Q: What does r²SCAN give for tetragonal Hf2MoPd in P4/mmm, No. 123?
A: The ρ_ph(300 K) in the ab plane is 15.46 uOhm cm, the c-axis electron-phonon resistivity at 300 K is 20.57 uOhm cm, the λ is 0.376 and the electronic MFP λ_e (T = 300 K) is 8.510 nm.

Task: estimate the CHGNet 0.3.0 (machine-learned potential) result for Ag6AsPS8 in Pm (-1.6% uniaxial strain along [100]).
Answer: min. optical phonon freq. at Γ (imag. as negative) -56.47 cm-1

Q: What does PET-OMat-S (machine-learned potential) give for rhombohedral ordered In0.5Ga0.5N in R3m, No. 160?
A: The mean atomic volume is 13.9 Å³/atom.

Task: estimate the r²SCAN result for zinc-blende MnN.
Answer: length of lattice vector a 4.231 Å, mass density 6.045 g/cc and mean distance to the closest neighbouring atom 1.832 Å

Task: estimate the PBEsol result for trigonal Na2CdSTe in P3m1, No. 156 (under +1.12% shear between [1-100] and [0001]) (remark: without LO-TO splitting).
Answer: ω_max(Γ) 252 cm-1

Task: estimate the PBEsol+DMFT result for Sc2NiSb in Amm2.
Answer: computed E_g 0.00 eV

Task: estimate the LDA+SOC result for rhombohedral GaSbAs2 in R-3m, No. 166.
Answer: electronic DOS in a window of about ±0.2 eV centered on the Fermi energy 0.336 states/eV per atom and ⟨v_F⟩ 11.92 10⁵ m/s

Task: estimate the PET-OMAD-S (machine-learned potential) result for CuZn2Ga in Pmm2.
Answer: bulk modulus B_0 94 GPa